DFT results

We ran PET-OMat-S (machine-learned potential) on Ti5Ta3Si8 (Pmm2, orthorhombic) and found that its volume is 15 Å^3/atom. We ran optB88-vdW on Al3GaIn2Sb5As (Cm, monoclinic) and found that its volume is 31 Å^3/atom. When LuYN2 (P4/mmm, tetragonal) is calculated with PET-MAD-S 1.6 (machine-learned potential), the volume is 14 Å^3/atom. When B20 CoSi is calculated with GGA-PBEsol, the volume is 11 Å^3/atom. We ran GGA-PBE on WCoP (Pnma, orthorhombic) and found that its volume is 12 Å^3/atom. When ordered Mg0.5Zn0.5O (Pmn21, orthorhombic) is calculated with PET-MAD-S 1.6 (machine-learned potential), the volume is 12 Å^3/atom. When AgCuO (Cmme, orthorhombic) is calculated with r²SCAN, the volume is 15 Å^3/atom. We ran GGA-PBEsol on FeCo2NiB2 (Cm) and found that its volume is 8 Å^3/atom. We ran GGA-PBEsol on ordered InP0.5Sb0.5 (R3m, rhombohedral) and found that its volume is 30 Å^3/atom. We ran PET-OMat-S+D3(BJ) (machine-learned potential) on Cd2Ca2SbAsI2 (Fmm2, orthorhombic) and found that its volume is 40 Å^3/atom. We ran r²SCAN on Nb2VTaO10 (Cm, monoclinic) and found that its volume is 13 Å^3/atom. When AlInO3 (R3c, rhombohedral) is calculated with MACE-MPA-0 (machine-learned potential), the volume is 11 Å^3/atom.